amorphous indium gallium zinc oxide (In:Ga:Zn = 3:2:1 in atomic ratio) with interstitial oxygen, charge -2, as an oxide ion, with O bonded to Ga at 1.91 Å, In at 2.11 Å, In at 2.18 Å / DFT-r2SCAN (remark: a learned potential made the glass) / largest harmonic vibrational wavenumber with only the defect atoms free to move 541 cm-1 / AIM charge q(O) of that atom -1.32 e
first saddle point on the reaction path for Si–O bond rupture by HF in water-solvated Si(OSiH3)(OH)2-OSiH3 (cluster model for SiO2), 4 further explicit waters, etchant at 1 mol/L, associative path; at this point: Si-F forms / ωB97M-V/SMD//B3LYP-D4 / Wiberg bond index (WBI) for the Si-O bond to the departing group 0.72 / IAO charge on the central Si atom 1.91 e / charge of the departing O atom in the intrinsic atomic orbital basis -1.01 e / Wiberg bond index of the forming Si–F bond 0.19
cubic diamond (carbon), Zn on a lattice site (Zn_C) / DD-RSH-CAM / dNN(Zn–C) at q = +1 1.82 Å / zinc displacement from the lattice site in the +1 charge state 0.00 Å / dNN(Zn–C) at q = 0 1.78 Å / zinc displacement from the lattice site in the 0 charge state 0.05 Å / dNN(Zn–C) at q = -1 1.78 Å / zinc displacement from the lattice site in the -1 charge state 0.04 Å
HfO2-on-GaAs heterostructure with (110) substrate orientation, model's 2 Hf atoms bonded to six O and one As in the amorphous HfO2 in a stack / PBEsol on HSE06 geometries (remark: atoms' shifts narrowly missed their lab check; one small model of the interface; the frozen core made Hf's shifts 21% too large in test molecules) / average Hf 4f binding-energy shift in the initial-state approximation, referenced to the mean of the hafnium atoms inside the amorphous HfO2 0.12 eV / minimum Hf 4f binding energy shift without final-state screening, measured from the average line inside the amorphous HfO2 0.05 eV / max. initial-state Hf 4f BE shift (vs. mean BE inside the a-HfO2) 0.19 eV